Computed values

Calculations on Ca2Fe7AsP3 (space group Pmn21) with GGA-PBE yield a magnetization M of 0.6 Bohr magnetons per atom.
With GGA-PBE, we obtain for Mg4MnRh (space group P6222, #180) a magnetization M of 0.7 Bohr magnetons per atom.
Calculations on GaAl2B2As5 (space group Imm2) (-1% uniaxial strain along [100]) with GGA-PBEsol yield a volume per atom of 19 Å^3/atom.
With LDA, we obtain for WHf3Se2Te6 (space group P3m1, #156) a mean density of states in a window of roughly ±0.4 eV centred on E_F of 0.446 states/eV per atom.
Calculations on ordered Ba0.5Ca0.5WO4 (space group I-4, #82) (P = 5 GPa) with LDA (remark: doubtful) yield an orientationally averaged effective hole mass (harmonic average) of 2.198 m_0.
Calculations on Ta2NbN3 (space group P-6, #174) (-0.5% equibiaxial strain in (10-10)) with GGA-PBEsol (remark: doubtful) yield a mean density of states in a window of roughly ±0.2 eV centred on E_F of 0.105 states/eV per atom.
With GGA-PBE, we obtain for Ba2FeWO6 double perovskite (space group Fm-3m, #225) (+2% equibiaxial strain in (001)) a calculated energy gap of 0.0 eV.
Calculations on Sr2RuSnO6 (space group I4/m, #87) (+1.2% axial strain in the [100] direction) with vdW-DF-C09 (remark: not the ground state) yield a mean density of states in a window of roughly ±0.2 eV centred on E_F of 0.439 states/eV per atom, a spin polarisation in the vicinity of the Fermi level of -98.87 % and a highest spin magnetic moment among all atomic sites of 1.349 μ_B.
Calculations on HfNb2N3 (space group I4/mmm, #139) (-1% axial strain in the [001] direction) with PET-MAD-S 1.6 (machine-learned potential) yield an E_strained − E_unstrained of 1.411 meV/atom and a uniaxial tensile stress (negative in compression) of -4.035 GPa.
With revPBE, we obtain for a nanosheet of molybdenum disulphide a conduction band minimum below the vacuum level of 4.3 eV.
Calculations on WZr3Te8 (space group P-6m2) with rVV10 (remark: doubtful: differences from other cells or methods may come from unequal k-meshes, smearings or other settings) yield an elastic modulus C44 of 6.30 GPa.
With GGA-PBEsol, we obtain for tetragonal PTO (remark: doubtful) an electron band mass of 0.81 m_0.